We ran DFT (r2SCAN) on a freestanding 4 nm thick membrane with (111) surface orientation, made of Ir [Fm-3m] (18 atomic layers) and found that its relaxed interlayer spacing (layers 1 and 2 from the top) is 2.173 Å, its relaxed interlayer spacing (layers 2 and 3 from the top) is 2.213 Å and its relaxed interlayer spacing (layers 3 and 4 from the top) is 2.233 Å.
When the gas-phase dissociative ionization e⁻ + TiCl(NMe2)2 → TiCl(NMe2)⁺ + NMe2 + 2 e⁻ is calculated with ωB97M-V//ωB97X-D3(BJ) (remark: not checked against measurements), the thermochemical threshold energy at 0 K is 10.15 eV.
When the etch step HBr(g) → Br (held as an anion, near the surface but with no covalent bond to it) + H (on 1 O) (HBr splitting its H-Br bond, starting over Ga and O) on amorphous InGaZnO4 with 6.9 OH per nm² (1.16 nm² cell) is calculated with ωB97M-V//r2SCAN+rVV10 (remark: not checked against measurements; one patch of a glass that a learned potential made; other bonds change too; the surface is metastable, as it has a lower form), the energy of the same dissociation (from the separated reactants to its lowest product found, which may be bonded otherwise than in the equation) is -2.09 eV.
We ran DD-r2SCAN on substitutional Be on the Si site in α-quartz SiO2 (net spin 1 μB at charge +1 and 0 μB at charge 0) (remark: the same atoms are lower as another defect; the spin is unsure; such values missed their lab check) and found that its emission width at 0 K (electron capture at charge +1) is 0.75 eV.
We ran HSE06 on r2SCAN geometries on an H atom (neighbours Zn at 1.73 Å (which has 3 O), In at 1.90 Å (5 O); nearest O at 2.74 and 2.83 Å) at an O vacancy holding one H (charge 0; as H on metal; the missing O was bonded to 3 In; nearest metals In at 1.9 Å, In at 2.1 Å, In at 2.5 Å, Zn at 2.6 Å and In at 3.6 Å) in amorphous phase of In-Ga-Zn-O with 3:1:1 cation stoichiometry (remark: a learned potential made the glass; this form is never the stable one in HSE06) and found that its net s spin on the atom (in its PAW sphere) is 0.029 electrons.
We ran HSE06 (partly with r2SCAN force constants) + T-matrix and Boltzmann transport on Ag on In's site in bixbyite In2O3 [Ia-3] (C2-symmetric In site, neutral) (remark: the same calculation in r2SCAN missed its lab check; the change in the bonds probably reaches beyond the atoms calculated) and found that its threshold defect concentration (lowering the lattice thermal conductivity at 300 K by 10%) is 2.5e+20 cm⁻³.
When a polar o-phase (Pca21) Hf0.5Zr0.5O2(001) capacitor with VO2-terminated SrVO3(001) top and bottom electrodes shorted together (8 cation planes thick, ordered alloy, cubic perovskite SrVO3 strained to fit the film, abrupt single-domain model, polarization counted from cubic fluorite, at the interface that the polarization points toward) is calculated with r2SCAN+rVV10 (remark: not checked against measurements; the electrode is strained by up to 6.8%; an electrode reconstructed), the areal density of contacts from the film's Zr to the electrode's O is 11.4 per nm², the shortest length of contacts from the film's Zr to the electrode's O is 2.29 Å, the mean length of contacts from the film's Zr to the electrode's O is 2.41 Å, the areal density of contacts from the film's Zr to the electrode's V is 15.1 per nm², the shortest length of contacts from the film's Zr to the electrode's V is 2.99 Å and the mean length of contacts from the film's Zr to the electrode's V is 3.30 Å.
When a free-standing (110) film of 6 cation layers cut from tetragonal (P42/nmc) ZrO2 (indexed on a 3.6 × 3.6 × 5.2 Å cell, in-plane lattice relaxed, with areas as cut, bare) is calculated with r2SCAN+rVV10 (remark: not checked against measurements), the mean bond length in cation layer 1 (counted from the surface, mean of both faces) is 2.073 Å, the mean bond length in cation layer 2 (counted from the surface, mean of both faces) is 2.149 Å and the mean bond length in cation layer 3 (counted from the surface, mean of both faces) is 2.159 Å.
When asymmetric Σ17 GB (1 -5 5)∥(-7 -1 1) in bcc Mo, θ = 61.9°, with C on an interstitial site (site ranked 41 of 64 from the most stable by a learned potential, 0.71 solute atoms per nm²) is calculated with r2SCAN + Landauer transport (remark: this method missed its lab check on pure metals' clean boundaries; may depend on the cell's size), the specific resistance added to the clean boundary's is 0.044 fΩ m², the specific resistance is 0.996 fΩ m², the mean electron reflection probability (incident from the (1 -5 5) grain) is 53.2 %, the mean electron reflection probability (incident from the (-7 -1 1) grain) is 55.8 % and the Landauer conductance per area is 0.5473 ×10¹⁵ S/m².
When a substitutional Fe impurity in Si is calculated with DD-RSH-CAM (remark: a further charge may be stable; this method missed its lab check), the highest stable charge is 0.00 e and the lowest stable charge is -1 e.
We ran B3LYP-D4/C-PCM on Si–H bond cleavage in Si(OH)3-H by F⁻ in aqueous solution (3 further explicit waters, etchant at 1 mol/L, associative path) (remark: this method missed its lab check) and found that its Gibbs energy rise at 25 °C (between the two points that set ωB97M-V's barrier) is 91.9 kJ/mol.
We ran DFT (r2SCAN) on Pb-doped Ge (Fd-3m, 6.8×10²⁰ cm⁻³, 1.56 at.% substitutional Pb) (periodic array of neutral dopants, at the undoped r2SCAN lattice, no spin-orbit coupling, conduction band edge taken at L) (remark: not checked against measurements) and found that its band velocity relative to the undoped band's (corrected for the array's band folding, conduction band, at the level that one electron per dopant would reach) is 1, its spectral weight kept by the unfolded band (conduction band, at the level that one electron per dopant would reach) is 98 %, its share of the band on Pb (conduction band, at the level that one electron per dopant would reach) is 1.2 % and its share of the band on the replaced atom before doping (conduction band, at the level that one electron per dopant would reach) is 1.6 %.
We ran DFT (r2SCAN) on an N DB (backed by 2 Si) near the Si(001)/nitrided SiO2 interface (1.9 Å into the amorphous SiO2 from interface 2, total charge +1, reaction: N-H → bare N + H in a nearby bond) (remark: one path at one site in one model; a carrier stays in the bands, so the reacting atoms have another charge; not checked against measurements) and found that its forward barrier is 3.65 eV, its reverse barrier is 0.68 eV and its reaction energy (final less initial state) is 2.97 eV.
We ran HISS on a pair made of an interstitial F atom and an interstitial H atom in monoclinic HfO2 [P2_1/c] (net spin 1 μB at charge +1 and 0 μB at charge 0) (remark: such barriers missed their lab check, and real ones can be far lower) and found that its classical capture barrier from the configuration-coordinate curves (electron capture at charge +1) is 1.69 eV and its Marcus capture barrier (electron capture at charge +1) is 1.73 eV.
We ran DFT-LDA on Hf0.5Zr0.5O2:La (Pca2₁, 6.25% cation-site substitution, 1.56% of O sites vacant for charge balance) ((111) film at +2% biaxial strain, one quasi-random Hf15Zr15La2O63 cell, single domain, axis 1 the long one and 3 along the polarization as counted from fluorite) (remark: not checked against measurements) and found that its elastic constant C11 is 324 GPa, its elastic constant C22 is 356 GPa, its elastic constant C33 is 355 GPa, its elastic constant C23 is 118 GPa, its elastic constant C13 is 101 GPa and its elastic constant C12 is 122 GPa.
We ran ωB97X-D3(BJ) on an intermediate species in the vapor-phase ligand exchange of MoOCl4 with Al(CH3)3 producing MoO(CH3)Cl3 and Al(CH3)2Cl (singlet, with both the old and the new bonds) and found that its entropy at 298 K and 1 bar relative to the separated reactants is -178.6 J/(mol K) and its total Hirshfeld charge on the first reactant's atoms is 0.16 e.